Simulation summary

gaseous W(CO)4(NMe3), name: tetracarbonyl(trimethylamine)tungsten
functional: ωB97X-D3(BJ)
largest C–W–N bond angle: 158 deg